Simulation summary

At the r2SCAN+rVV10 level, C3 Ge1 Pb1 Si2 Sn1 [Pm, #6] (remark: doubtful: it includes the strain energy of another functional's geometry) shows a mixing enthalpy with respect to Pmm2 GeSi3C3Sn and Pmm2 GePb3C3Sn of 75.83 meV/atom.